## Co(CO)₃(NO) on Co/Si-terminated CoSi(100) with 13.7 preadsorbed Si atoms per nm², 1.17 nm² of surface per periodic cell
rev-vdW-DF2 results
remark: an adsorbed state may be short-lived
shortest adsorbate-to-substrate Co–Si bond distance: 2.39 Å
shortest adsorbate-to-substrate N–Si bond distance: 1.77 Å
shortest adsorbate-to-substrate O–Si bond distance: 1.72 Å
longest Co-C bond length in the adsorbate: 1.82 Å
r(C–O) within the adsorbate: 1.15 Å
r(Co–N) within the adsorbate: 2.01 Å